Simulation summary

Calculations on the (110) surface of Ir3Pt (space group P4/mmm) (7.7 Å film) with r²SCAN yield a specific surface energy of 2.9 J m⁻².
With SevenNet-l3i5 (machine-learned potential), we obtain for the (010) surface of Fe2Pt3 (space group Fdd2) (12.9 Å film) (remark: doubtful: the cells may differ in a second way, such as a distortion that only some of them made, so their differences needn't come from the stated change) a specific surface energy of 2.0 J m⁻².
With HISS, we obtain for the (11-20) surface of NaBC (space group P63/mmc) (8.4 Å film) (remark: doubtful: it includes the strain energy of another functional's geometry) a specific surface energy of 1.5 J m⁻².
With r2SCAN+rVV10, we obtain for the (100) surface of Tl4InBr5 (space group I4/m) (20.7 Å film) (remark: doubtful: it includes the strain energy of another functional's geometry) a specific surface energy of 0.2 J m⁻².
With PET-OMat-S (machine-learned potential), we obtain for the (100) surface of Ti3GaN (space group P4/mbm) (8.5 Å film) a specific surface energy of 1.9 J m⁻².
Calculations on the (10-10) surface of trigonal Pd2IrTe6 (space group P-31m) (film 18.5 angstroms in thickness) with DFT-LDA (remark: doubtful: it includes the strain energy of another functional's geometry) yield a specific surface energy of 0.9 J m⁻².
Calculations on the (100) surface of tetragonal AgLaO (space group P4/nmm) (film 6.0 angstroms in thickness) with MACE-MPA-0 (machine-learned potential) yield a specific surface energy of 0.7 J m⁻².
Calculations on the (10-10) surface of rhombohedral NiAgK2Br6 (space group R-3) (film 6.3 angstroms in thickness) with mBEEF (remark: doubtful: it includes the strain energy of another functional's geometry) yield a specific surface energy of 0.1 J m⁻².
With BEEF-vdW, we obtain for the (11-20) surface of trigonal Ge3SeTe2 (space group P3m1) (film 8.2 angstroms in thickness) (remark: doubtful: it includes the strain energy of another functional's geometry) a specific surface energy of 0.3 J m⁻².
With HSE, we obtain for the (101) surface of tetragonal ZnRh5 (space group P4/mmm) (film 7.8 angstroms in thickness) (remark: doubtful: it includes the strain energy of another functional's geometry) a specific surface energy of 2.2 J m⁻².
With vdW-DF3-opt1, we obtain for the (100) surface of tetragonal La4SrSe5 (space group I4/mmm) (film 8.5 angstroms in thickness) (remark: doubtful: it includes the strain energy of another functional's geometry) a specific surface energy of 1.1 J m⁻².
With HSE, we obtain for the (010) surface of La2Co2Ge2N (space group C2/m) (9.8 Å film) (remark: doubtful: it includes the strain energy of another functional's geometry) a specific surface energy of 1.4 J m⁻².
With r²SCAN, we obtain for the (10-11) surface of rhombohedral InCu2Ag2 (space group R-3m) (film 10.0 angstroms in thickness) a specific surface energy of 0.5 J m⁻².
Calculations on the (100) surface of tetragonal AlGa2Ta (space group I4/mmm) (film 15.2 angstroms in thickness) with PET-OMAD-S (machine-learned potential) yield a specific surface energy of 1.6 J m⁻².
With MACE-MPA-0 (machine-learned potential), we obtain for the (001) surface of tetragonal Sn6Co4Y (space group I-42m) (film 4.6 angstroms in thickness) a specific surface energy of 1.1 J m⁻².
With PET-MAD-S 1.6 (machine-learned potential), we obtain for the (101) surface of VPd3Cu2 (space group P4/mmm) (13.2 Å film) a specific surface energy of 1.9 J m⁻².
Calculations on the (100) surface of orthorhombic Ga5Co2La (space group Immm) (film 7.9 angstroms in thickness) with SevenNet-l3i5 (machine-learned potential) yield a specific surface energy of 1.0 J m⁻².
With DFT-LDA, we obtain for the (001) surface of Ir2Ni (space group Pnma) (3.9 Å film) (remark: doubtful: it includes the strain energy of another functional's geometry) a specific surface energy of 3.4 J m⁻².
Calculations on the (11-20) surface of hexagonal Si3C (space group P-6m2) (film 5.1 angstroms in thickness) with Tersoff (force field) yield a specific surface energy of 1.4 J m⁻².
Calculations on the (10-10) surface of Y2ZrRh3 (space group P-3m1) (8.2 Å film) with MS-B86bl (remark: doubtful: it includes the strain energy of another functional's geometry) yield a specific surface energy of 1.4 J m⁻².
With r2SCAN+rVV10, we obtain for the (10-10) surface of rhombohedral Zn4Sc2MgCa (space group R-3m) (film 5.4 angstroms in thickness) a specific surface energy of 1.1 J m⁻².
With GGA-PBEsol, we obtain for the (010) surface of monoclinic TaHf5C6 (space group C2/m) (film 4.9 angstroms in thickness) a specific surface energy of 3.9 J m⁻².
Calculations on the (101) surface of BaY4In5 (space group P4/mmm) (11.1 Å film) with PET-OMAD-S (machine-learned potential) yield a specific surface energy of 1.0 J m⁻².
With GGA-PBEsol, we obtain for the (010) surface of orthorhombic calcium thiosilicate (space group Fddd) (film 11.9 angstroms in thickness) a specific surface energy of 0.7 J m⁻².